First-principles data

Task: estimate the ωB97M-V//ωB97X-D3(BJ) result for the gas-phase dissociation ScCp2H⁻ → ScCpH + Cp⁻ (remark: not checked against measurements).
Answer: 0 K dissociation energy 2.87 eV

Q: What does ωB97M-V//ωB97X-D3(BJ) give for the gas-phase dissociation TeH(NEt2)⁺ → Te(NEt2)⁺ + H (remark: not checked against measurements; a ground state's spin is unsure; spin-contaminated; the ion is at best metastable)?
A: The 0 K dissociation energy is 2.51 eV.

Q: What does ωB97M-V//ωB97X-D3(BJ) give for the gas-phase dissociation WCl5(py)⁻ → WCl4(py) + Cl⁻ (py: pyridine) (remark: not checked against measurements)?
A: The 0 K dissociation energy is 2.37 eV.

Q: What does ωB97M-V//ωB97X-D3(BJ) give for the gas-phase dissociation Hf(OMe)4(py)⁻ → Hf(OMe)3(py)⁻ (rearranged) + OCH3 (py: pyridine) (remark: not checked against measurements)?
A: The 0 K dissociation energy is 3.95 eV.

Task: estimate the ωB97M-V//ωB97X-D3(BJ) result for the gas-phase dissociation Ti(OMe)4(AsH3)⁺ (in loosely held pieces) → Ti(OMe)4 + AsH3⁺ (remark: not checked against measurements).
Answer: 0 K dissociation energy 2.66 eV

Q: What does ωB97M-V//ωB97X-D3(BJ) give for the gas-phase dissociation SiCl3(hfac)⁺ → SiCl3 + hfac⁺ (rearranged) (hfac: hexafluoroacetylacetonato) (remark: not checked against measurements)?
A: The 0 K dissociation energy is 4.17 eV.

Task: estimate the ωB97M-V//ωB97X-D3(BJ) result for the gas-phase dissociation LaH(tBu)2⁺ → LaH(tBu)⁺ (rearranged) + tBu (remark: not checked against measurements).
Answer: 0 K dissociation energy 1.11 eV

Task: estimate the ωB97M-V//ωB97X-D3(BJ) result for CO elimination from gaseous Cr(C6H6)(CO)2⁺ yielding Cr(C6H6)(CO)⁺ (remark: not checked against measurements).
Answer: 0 K dissociation energy 0.48 eV

Q: What does ωB97M-V//ωB97X-D3(BJ) give for the gas-phase dissociation ScCp2(SH)⁺ → ScCp(SH)⁺ + Cp (remark: not checked against measurements)?
A: The 0 K dissociation energy is 2.38 eV.

Q: What does ωB97M-V//ωB97X-D3(BJ) give for the gas-phase dissociation W(CO)5(py)⁻ → W(CO)5⁻ + pyridine (py: pyridine) (remark: not checked against measurements)?
A: The 0 K dissociation energy is 0.34 eV.

Q: What does ωB97M-V//ωB97X-D3(BJ) give for the gas-phase dissociation MoO2(NH2)(iPr-amd)⁻ → MoO2(iPr-amd) + NH2⁻ (iPr-amd: N,N'-diisopropylacetamidinato) (remark: not checked against measurements)?
A: The 0 K dissociation energy is 3.10 eV.

Task: estimate the ωB97M-V//ωB97X-D3(BJ) result for the cation fragmentation BCl2(NC4H8)⁺ → BCl2 + rearranged NC4H8⁺ in vacuo (ligand: pyrrolidino) (remark: not checked against measurements).
Answer: 0 K dissociation energy 1.84 eV

Q: What does ωB97M-V//ωB97X-D3(BJ) give for the gas-phase dissociation As(NMe2)2⁺ → As(NMe2) + NMe2⁺ (rearranged) (remark: not checked against measurements; a ground state's spin is unsure)?
A: The 0 K dissociation energy is 2.25 eV.

Task: estimate the ωB97M-V//ωB97X-D3(BJ) result for formation of SnH(CO)⁻ and H from the weakly bound fragment complex SnH2(CO)⁻ in the gas phase (remark: not checked against measurements).
Answer: 0 K dissociation energy 2.28 eV

Q: What does ωB97M-V//ωB97X-D3(BJ) give for the gas-phase dissociation VHEt3⁻ → VEt3 + H⁻ (remark: not checked against measurements)?
A: The 0 K dissociation energy is 3.08 eV.

Q: What does ωB97M-V//ωB97X-D3(BJ) give for the gas-phase dissociation Nb(O)H(OiPr)2⁻ → NbH(OiPr)2 + O⁻ (remark: not checked against measurements)?
A: The 0 K dissociation energy is 6.62 eV.

Task: estimate the ωB97M-V//ωB97X-D3(BJ) result for the gas-phase dissociation Co(CO)(NO)(py)⁺ → Co(CO)(NO)⁺ + pyridine (py: pyridine) (remark: not checked against measurements; spin-contaminated).
Answer: 0 K dissociation energy 2.26 eV

Task: estimate the ωB97M-V//ωB97X-D3(BJ) result for the gas-phase dissociation ZrCl3(SMe)⁺ → ZrCl3 + SMe⁺ (rearranged) (remark: not checked against measurements).
Answer: 0 K dissociation energy 2.17 eV

Q: What does ωB97M-V//ωB97X-D3(BJ) give for the gas-phase dissociation WOCl4(py)⁻ → WCl4(py)⁻ + O (py: pyridine) (remark: not checked against measurements; far from the other functionals)?
A: The 0 K dissociation energy is 6.89 eV.

Q: What does ωB97M-V//ωB97X-D3(BJ) give for the gas-phase dissociation La(NMe2)2(OH)⁻ → La(NMe2)2 + OH⁻ (remark: not checked against measurements)?
A: The 0 K dissociation energy is 3.82 eV.

Q: What does ωB97M-V//ωB97X-D3(BJ) give for the gas-phase dissociation MnCp(CO)(PF3)⁺ → MnCp(PF3)⁺ + CO (remark: not checked against measurements; a ground state's spin is unsure)?
A: The 0 K dissociation energy is 0.50 eV.

Q: What does ωB97M-V//ωB97X-D3(BJ) give for the gas-phase dissociation SbCl2(NMe2)⁺ → SbCl2 + NMe2⁺ (rearranged) (remark: not checked against measurements)?
A: The 0 K dissociation energy is 0.00 eV.

Task: estimate the ωB97M-V//ωB97X-D3(BJ) result for the gas-phase dissociation AlCl2(hmds)⁺ → AlCl(hmds)⁺ (rearranged) + Cl (hmds: bis(trimethylsilyl)amido) (remark: not checked against measurements).
Answer: 0 K dissociation energy 2.55 eV

Task: estimate the ωB97M-V//ωB97X-D3(BJ) result for the gas-phase dissociation NbF4(OiPr)⁻ → NbF4 + OiPr⁻ (remark: not checked against measurements).
Answer: 0 K dissociation energy 3.80 eV